At the r²SCAN level, TaVNi6 (space group Cmmm) (+2% uniaxial strain along [100]) shows a longest V–neighbour distance in the first coordination sphere of 2.560 angstrom and a mean transverse normal strain of -0.554 %.
According to r²SCAN, VRuPtAu (space group Pmmm) (remark: doubtful) has a longest V–neighbour distance in the first coordination sphere of 2.799 angstrom.
At the r²SCAN level, LiVF6 (space group C2/m) (under uniaxial strain of -2.4% in the [001] direction) shows a longest V–neighbour distance in the first coordination sphere of 1.781 angstrom and a mean transverse normal strain of 0.189 %.
According to r²SCAN, YVOSe2 (space group C2/m) (at 5 GPa) has a longest V–neighbour distance in the first coordination sphere of 2.537 angstrom and a relative change in volume ΔV/V0 of -5.004 %.
At the r²SCAN level, VPtGe (space group P2_1/m) (+4.5% biaxial strain parallel to (100)) shows a longest V–neighbour distance in the first coordination sphere of 3.001 angstrom and a strain perpendicular to the (100) plane of -5.114 %.
At the r²SCAN level, zinc metavanadate (ZnV2O6) (space group Amm2) (under 8 GPa) (remark: doubtful: the result may have an error that comes from the set-up or the analysis) shows a longest V–neighbour distance in the first coordination sphere of 1.827 angstrom.